DFT results

MoRu4Co (P-6m2); PET-OMat-S (machine-learned potential); energy of formation: 0.09 eV per atom
NaCu3Hg2Ge2S8 (C2); PBEsol; energy of formation: -0.39 eV per atom